Calculated properties

With scalar-relativistic r²SCAN, we obtain for an isolated neutral Mn–Re atom pair (lowest electronic state identified) an energy gap between the two lowest electronic configurations found at 0.3 Å of 0.05 eV, an energy gap between the two lowest electronic configurations found at 0.4 Å of 0.23 eV, an energy gap between the two lowest electronic configurations found at 0.45 Å of 0.02 eV, an energy gap between the two lowest electronic configurations found at 0.5 Å of 0.29 eV, an energy gap between the two lowest electronic configurations found at 0.6 Å of 0.24 eV and an energy gap between the two lowest electronic configurations found at 0.7 Å of 0.49 eV.
Calculations on an isolated neutral Ca–Pt atom pair (lowest electronic state identified) with scalar-relativistic r²SCAN yield an energy gap between the two lowest electronic configurations found at 0.3 Å of 0.35 eV, an energy gap between the two lowest electronic configurations found at 0.35 Å of 0.54 eV, an energy gap between the two lowest electronic configurations found at 0.4 Å of 0.84 eV, an energy gap between the two lowest electronic configurations found at 0.45 Å of 0.87 eV, an energy gap between the two lowest electronic configurations found at 0.5 Å of 0.02 eV and an energy gap between the two lowest electronic configurations found at 0.6 Å of 0.56 eV.
Calculations on an isolated pair of neutral S and Re atoms (lowest electronic state found) with scalar-relativistic r²SCAN yield an energy gap between the two lowest electronic configurations found at 0.9 Å of 0.54 eV, an energy gap between the two lowest electronic configurations found at 1 Å of 0.18 eV, an energy gap between the two lowest electronic configurations found at 1.2 Å of 0.14 eV, an energy gap between the two lowest electronic configurations found at 1.4 Å of 0.90 eV, an energy gap between the two lowest electronic configurations found at 1.5 Å of 0.60 eV and an energy gap between the two lowest electronic configurations found at 1.6 Å of 0.31 eV.
Calculations on an isolated neutral He–Hg atom pair (lowest electronic state identified) with scalar-relativistic r²SCAN yield an energy gap between the two lowest electronic configurations found at 0.8 Å of 0.40 eV and an energy gap between the two lowest electronic configurations found at 0.9 Å of 0.71 eV.
With scalar-relativistic r²SCAN, we obtain for an isolated neutral Mn–Zr atom pair (lowest electronic state identified) an energy gap between the two lowest electronic configurations found at 0.3 Å of 0.23 eV, an energy gap between the two lowest electronic configurations found at 0.4 Å of 0.80 eV, an energy gap between the two lowest electronic configurations found at 0.45 Å of 0.99 eV, an energy gap between the two lowest electronic configurations found at 0.5 Å of 0.57 eV, an energy gap between the two lowest electronic configurations found at 0.6 Å of 0.15 eV and an energy gap between the two lowest electronic configurations found at 1.5 Å of 0.91 eV.
Calculations on an isolated neutral Ni–Tl atom pair (lowest electronic state identified) with scalar-relativistic r²SCAN yield an energy gap between the two lowest electronic configurations found at 2.2 Å of 0.39 eV.
Calculations on an isolated neutral Ru–Sb atom pair (lowest electronic state identified) with scalar-relativistic r²SCAN yield an energy gap between the two lowest electronic configurations found at 0.8 Å of 0.71 eV, an energy gap between the two lowest electronic configurations found at 1.2 Å of 0.34 eV, an energy gap between the two lowest electronic configurations found at 1.3 Å of 0.21 eV, an energy gap between the two lowest electronic configurations found at 1.4 Å of 0.53 eV, an energy gap between the two lowest electronic configurations found at 1.5 Å of 0.95 eV and an energy gap between the two lowest electronic configurations found at 1.6 Å of 0.38 eV.
With scalar-relativistic r²SCAN, we obtain for an isolated neutral Y–Sn atom pair (lowest electronic state identified) an energy gap between the two lowest electronic configurations found at 0.3 Å of 0.38 eV, an energy gap between the two lowest electronic configurations found at 0.4 Å of 0.68 eV, an energy gap between the two lowest electronic configurations found at 0.45 Å of 0.63 eV, an energy gap between the two lowest electronic configurations found at 0.5 Å of 0.87 eV, an energy gap between the two lowest electronic configurations found at 0.6 Å of 0.19 eV and an energy gap between the two lowest electronic configurations found at 0.7 Å of 0.39 eV.
Calculations on an isolated neutral K–Ca atom pair (lowest electronic state identified) with scalar-relativistic r²SCAN yield an energy gap between the two lowest electronic configurations found at 0.25 Å of 0.20 eV, an energy gap between the two lowest electronic configurations found at 0.3 Å of 0.89 eV, an energy gap between the two lowest electronic configurations found at 0.35 Å of 0.86 eV, an energy gap between the two lowest electronic configurations found at 0.4 Å of 0.27 eV, an energy gap between the two lowest electronic configurations found at 0.45 Å of 0.47 eV and an energy gap between the two lowest electronic configurations found at 0.7 Å of 0.26 eV.
Calculations on an isolated neutral As–Nb atom pair (lowest electronic state identified) with scalar-relativistic r²SCAN yield an energy gap between the two lowest electronic configurations found at 2.2 Å of 0.70 eV.
Calculations on an isolated pair of neutral Na and Ni atoms (lowest electronic state found) with scalar-relativistic r²SCAN yield an energy gap between the two lowest electronic configurations found at 1.8 Å of 0.08 eV, an energy gap between the two lowest electronic configurations found at 2 Å of 0.20 eV and an energy gap between the two lowest electronic configurations found at 2.2 Å of 0.21 eV.
With scalar-relativistic r²SCAN, we obtain for an isolated neutral Al–Rb atom pair (lowest electronic state identified) an energy gap between the two lowest electronic configurations found at 0.7 Å of 0.58 eV, an energy gap between the two lowest electronic configurations found at 0.8 Å of 0.30 eV, an energy gap between the two lowest electronic configurations found at 0.9 Å of 0.09 eV, an energy gap between the two lowest electronic configurations found at 1 Å of 0.18 eV, an energy gap between the two lowest electronic configurations found at 1.1 Å of 0.86 eV and an energy gap between the two lowest electronic configurations found at 2.4 Å of 0.70 eV.